First-principles data

barium tungsten oxide (space group I41/amd); r2SCAN with spin–orbit coupling; valence spin splitting 0.00 meV; valence spin splitting coefficient α 0.00 eV Å; conduction spin splitting 0.00 meV; conduction spin splitting coefficient α 0.00 eV Å
Bi2TeSeCl2 (space group P3m1); r2SCAN with spin–orbit coupling; valence spin splitting 100 meV; conduction spin splitting 180 meV; conduction spin splitting coefficient α 1.8 eV Å
ScWN3 (space group P21/m); r2SCAN with spin–orbit coupling; valence spin splitting 0.00 meV; valence spin splitting coefficient α 0.00 eV Å; conduction spin splitting 0.00 meV; conduction spin splitting coefficient α 0.00 eV Å
C14H16N4S2Si (space group P-1); r2SCAN with spin–orbit coupling; valence spin splitting 0.00 meV; valence spin splitting coefficient α 0.00 eV Å; conduction spin splitting 0.00 meV; conduction spin splitting coefficient α 0.00 eV Å
AgPS (space group Pnma); r2SCAN with spin–orbit coupling; valence spin splitting 0.00 meV; valence spin splitting coefficient α 0.00 eV Å; conduction spin splitting 0.00 meV; conduction spin splitting coefficient α 0.00 eV Å
PbBiS2F (space group P4/nmm); r2SCAN with spin–orbit coupling; valence spin splitting 0.00 meV; valence spin splitting coefficient α 0.00 eV Å; conduction spin splitting 0.00 meV; conduction spin splitting coefficient α 0.00 eV Å
zinc orthosilicate (space group R-3); r2SCAN with spin–orbit coupling; valence spin splitting 0.00 meV; valence spin splitting coefficient α 0.00 eV Å; conduction spin splitting 0.00 meV; conduction spin splitting coefficient α 0.00 eV Å
ordered Cs0.5Na0.5BF4 (space group R-3); r2SCAN with spin–orbit coupling; valence spin splitting 0.00 meV; valence spin splitting coefficient α 0.00 eV Å; conduction spin splitting 0.00 meV; conduction spin splitting coefficient α 0.00 eV Å
KBr4 (space group P-1); r2SCAN with spin–orbit coupling; valence spin splitting 0.00 meV; valence spin splitting coefficient α 0.00 eV Å; conduction spin splitting 0.00 meV; conduction spin splitting coefficient α 0.00 eV Å
Rb3Pa3UN8 (space group R-3m); r2SCAN with spin–orbit coupling; valence spin splitting 0.00 meV; valence spin splitting coefficient α 0.00 eV Å; conduction spin splitting 0.00 meV; conduction spin splitting coefficient α 0.00 eV Å
C9H10Br3NO (space group P-1); r2SCAN with spin–orbit coupling; valence spin splitting 0.00 meV; valence spin splitting coefficient α 0.00 eV Å; conduction spin splitting 0.00 meV; conduction spin splitting coefficient α 0.00 eV Å
NBrCl (space group P-1); r2SCAN with spin–orbit coupling; valence spin splitting 0.00 meV; valence spin splitting coefficient α 0.00 eV Å; conduction spin splitting 0.00 meV; conduction spin splitting coefficient α 0.00 eV Å
BaAg6Te4 (space group Cm); r2SCAN with spin–orbit coupling; valence spin splitting 36 meV; valence spin splitting coefficient α 1.5 eV Å; conduction spin splitting 34 meV; conduction spin splitting coefficient α 1.4 eV Å
Sr4Ta2O9 (space group P21/c); r2SCAN with spin–orbit coupling; valence spin splitting 0.00 meV; valence spin splitting coefficient α 0.00 eV Å; conduction spin splitting 0.00 meV; conduction spin splitting coefficient α 0.00 eV Å
C6H18Cl4P2Si (space group P21/c); r2SCAN with spin–orbit coupling; valence spin splitting 0.00 meV; valence spin splitting coefficient α 0.00 eV Å; conduction spin splitting 0.00 meV; conduction spin splitting coefficient α 0.00 eV Å
C21H14BrFO2S (space group P-1); r2SCAN with spin–orbit coupling; valence spin splitting 0.00 meV; valence spin splitting coefficient α 0.00 eV Å; conduction spin splitting 0.00 meV; conduction spin splitting coefficient α 0.00 eV Å